DFT results

Calculations on Rb₂Ti₆O₁₃ (C2/m) (at T = 600 K) with r2SCAN meta-GGA yield an a-axis lattice thermal conductivity of a single 100 nm grain of 1.6 W/m·K, a lattice thermal conductivity along the b axis within a single 100 nm grain of 3.0 W/m·K and a lattice thermal conductivity along the c axis within a single 100 nm grain of 2.2 W/m·K.

Calculations on conduction electrons in La₃RuI₃ (P2₁/m) with HSE06+SOC yield a Seebeck coefficient α for a doping density of 1e+18/cm³ at 300 K of 21 μV/K, a Seebeck coefficient α for a doping density of 1e+19/cm³ at 300 K of -176 μV/K, a Seebeck coefficient α for a doping density of 1e+20/cm³ at 300 K of -192 μV/K and a Seebeck coefficient α for a doping density of 1e+21/cm³ at 300 K of -40 μV/K.

With r2SCAN+U and HSE06, we obtain for MgMnO(PO₄) (Cc) (remark: signs depend on the cell's orientation) a piezoelectric stress constant (e11) of -0.56 C m⁻², a piezoelectric stress constant (e12) of -0.18 C m⁻², a piezoelectric stress constant (e13) of 0.04 C m⁻², a piezoelectric stress constant (e15) of -0.04 C m⁻², a piezoelectric stress constant (e24) of -0.29 C m⁻² and a piezoelectric stress constant (e26) of 0.10 C m⁻².

With r2SCAN meta-GGA, we obtain for fluorite CaF₂ (at T = 300 K) a lattice heat conductivity of 11 W/m·K, a lattice thermal conductivity κ_pure of isotopically pure material of 11 W/m·K, a lattice thermal conductivity including grain-boundary scattering (100 nm grains) of 8.8 W/m·K, a phonon thermal diffusivity of 4.1 mm²/s, a volumetric specific heat at constant volume of 2.70 MJ/(m³ K) and a heat-capacity-weighted anharmonic linewidth-to-frequency ratio in percent of 2.6. Measurements on it find a thermal conductivity of 9.71 W/(m K) (cubic, single crystal, 309 K).